Simulation summary

## Ga17SbO18(AsO4)6 (P1)
the Bethe-Salpeter equation (on r2SCAN's bands) results
S1 exciton binding energy (BSE): 0.380 eV
singlet–triplet exchange splitting of the lowest exciton: 94.4 meV

## Bi1 Ga1 O3 (Pcca), gap: HSE06
the Bethe-Salpeter equation (on r2SCAN's bands) results
S1 exciton binding energy (BSE): 0.199 eV
energy of the first non-dark singlet exciton relative to the lowest singlet: 199 meV